First-principles data

We ran r2SCAN meta-GGA on a two-dimensional crystal of rhombohedral CdCl₂ in R3̄m (2 layers) and found that its electron affinity χ is 3.90 eV.
When a (001)-oriented surface of tetragonal YScInN₃ in P4/nmm (13.9 Å film) is calculated with r2SCAN meta-GGA, the electron affinity χ is 2.52 eV.
We ran HSE06 hybrid DFT on the (010) surface of ZnVO3 in Cmcm (5.1 Å film) and found that its electron affinity χ is 4.05 eV.
When a two-dimensional crystal of monoclinic ordered W₀.₅Mo₀.₅S₁.₅Se₀.₅ in C2/m (3 layers) is calculated with rVV10 (remark: doubtful), the electron affinity χ is 4.16 eV.
When a (100)-oriented surface of orthorhombic BaS₃ in Aea2 (3.4 Å film) is calculated with DFT (PBEsol), the electron affinity χ is 3.20 eV.
We ran HSE06 hybrid DFT on a (010) surface slab of CuInS₂ (about 8 Å thick (on the ordered crystal's own axes), with Se for the outermost S) and found that its electron affinity χ is 4.03 eV.
We ran r2SCAN+rVV10 on a sheet of CdI2-type SiS2 in P-3m1 (2 layers) and found that its electron affinity χ is 5.02 eV.
We ran HSE06 hybrid DFT on a (112̄0)-oriented surface of trigonal CsMnVCl₆ in P312 (6.3 Å film) and found that its electron affinity χ is 4.41 eV.